Calculated properties

HfSn2Se6 [P-3m1] / HSE06+D3(BJ) / calculated electronic band gap: 1.0 eV
Cs₂MoBr₅ [P4/mmm] / DFT-HSE06 (remark: not the ground state) / volumetric mass density: 3.849 g/cm3 / ⟨dNN⟩: 2.909 angstrom / unit-cell parameter a: 7.906 angstrom / cell length c: 5.254 angstrom / average distance from the Br site to the atoms in its nearest-neighbour shell: 2.604 angstrom
V₄AuCuC₂ [P6̄m2] / PET-MAD-S 1.6 (machine-learned potential) / c44: 65.31 GPa / ν (Hill average): 0.302 / polycrystalline longitudinal elastic wave velocity vl: 5.640 km/s / polycrystalline shear wave velocity: 3.002 km/s / ΘD (elastic): 439.4 K
Cd₃SnTe₄ [I4̄2m] / DFT-PBEsol / hole eff. mass (directional harmonic avg.): 0.587 m0
Ti3Nb3C4N2 [P4mm] / DFT-r2SCAN / volumetric mass density: 6.538 g/cm3 / ⟨dNN⟩: 2.170 angstrom / unit-cell parameter a: 3.103 angstrom / cell length c: 13.15 angstrom / Nb-site bond length averaged over the 6 nearest neighbours: 2.193 angstrom
ZrAg₅O₃ [P31m] / DFT-PBEsol / c33: 166.0 GPa / c44: 2.58 GPa / ν (Hill average): 0.455
TaNi₂Si₂ [I4/mmm] / MACE-MPA-0 (machine-learned potential) / volume per atom: 13 Å³/atom
VGeSb [I4mm] / DFT-PBEsol / ΔEf: -0.1 eV atom⁻¹
SnGeSi [P3m1], -1% equibiaxial strain in (0001) / TASK / calculated electronic band gap: 0.3 eV
MnCoNi₄ [Pmm2] / PET-OMat-S (machine-learned potential) / polycrystalline shear modulus in the Voigt-Reuss-Hill approximation: 75.60 GPa / Hill Young's modulus EH: 179.8 GPa / ν (Hill average): 0.189 / polycrystalline longitudinal elastic wave velocity vl: 4.765 km/s / polycrystalline shear wave velocity: 2.950 km/s / ΘD (elastic): 434.1 K
TiRh₂Sn [Fmmm] / DFT-PBEsol / volume per atom: 15 Å³/atom
LuRh₂PtB [P4/mmm] / DFT-PBEsol / c33: 409.7 GPa / c44: 63.99 GPa / ν (Hill average): 0.312 / polycrystalline longitudinal elastic wave velocity vl: 4.949 km/s / polycrystalline shear wave velocity: 2.588 km/s / ΘD (elastic): 354.8 K